Calculated properties

At the r2SCAN, from the Fermi surface level, Sr₃Ca₂Pt₄Zn₂P₆ (space group P3̄m1, trigonal) shows an average unscreened plasma frequency of 4.33 eV.
According to r2SCAN+rVV10, from the Fermi surface, Lu₂PSe (space group I4₁/amd, tetragonal) has an average unscreened plasma frequency of 4.83 eV.
At the r2SCAN, from the Fermi surface level, LiCu₄Sn (space group F4̄3m, cubic) shows an average unscreened plasma frequency of 6.33 eV.
According to r2SCAN, from the Fermi surface, Sn₄Bi (space group R3̄m, rhombohedral) has an average unscreened plasma frequency of 8.02 eV.